Simulation summary

* WMo2ReS8 (Pmm2, #25): GFN1-xTB (tight binding) (remark: doubtful: it relaxed to a cell whose proportions differ from the given one's by over 8%; without LO-TO splitting) highest Γ-point phonon frequency 424 1/cm
* KBiHfTiO6 (F-43m): MACE-MPA-0+D3(BJ) (machine-learned potential) (remark: without LO-TO splitting) highest Γ-point phonon frequency 847 1/cm
* TaMo3N4 (P2/m, #10): PET-MAD-S 1.6 (machine-learned potential) (remark: without LO-TO splitting) highest Γ-point phonon frequency 543 1/cm
* TaCo2Al (P4/mmm, #123): DFT (PBEsol) (remark: without LO-TO splitting) highest Γ-point phonon frequency 350 1/cm
* hcp Ni (P63/mmc): DFT (PBEsol) (remark: without LO-TO splitting) highest Γ-point phonon frequency 306 1/cm
* LiAg2 (P6/mmm, #191): r2SCAN meta-GGA (remark: without LO-TO splitting) highest Γ-point phonon frequency 226 1/cm
* B2 RuAl (Pm-3m): r2SCAN meta-GGA (remark: without LO-TO splitting) highest Γ-point phonon frequency 326 1/cm
* tantalum diselenide, 2D form, uniaxially strained by +0.75% along a shortest lattice vector: MACE-MPA-0 (machine-learned potential) (remark: without LO-TO splitting) highest Γ-point phonon frequency 246 1/cm
* NaLaSn2O6 (I-42m, #121): MACE-MPA-0 (machine-learned potential) (remark: without LO-TO splitting) highest Γ-point phonon frequency 717 1/cm
* B2 MgAg (Pm-3m): SevenNet-0 (machine-learned potential) (remark: without LO-TO splitting) highest Γ-point phonon frequency 173 1/cm
* chalcopyrite AgAlSe2 (I-42d), -3% biaxial strain in the (110) plane: DFT (PBE) (remark: without LO-TO splitting) highest Γ-point phonon frequency 359 1/cm
* InAlN2 (Pmn2_1, #31): MACE-MPA-0 (machine-learned potential) (remark: without LO-TO splitting) highest Γ-point phonon frequency 702 1/cm
* TlRbNiF4 (I4mm, #107): PET-OMat-S (machine-learned potential) (remark: without LO-TO splitting) highest Γ-point phonon frequency 366 1/cm
* ZnHgTe2 (R3m, #160), +2% biaxial (0001) strain at constant perpendicular cell length: DFT (PBE) (remark: without LO-TO splitting) highest Γ-point phonon frequency 158 1/cm
* molybdenum diselenide, 2D form: DFT (PBEsol) (remark: without LO-TO splitting) highest Γ-point phonon frequency 355 1/cm
* alpha-lithium aluminate (R-3m, #166): SevenNet-0 (machine-learned potential) (remark: without LO-TO splitting) highest Γ-point phonon frequency 665 1/cm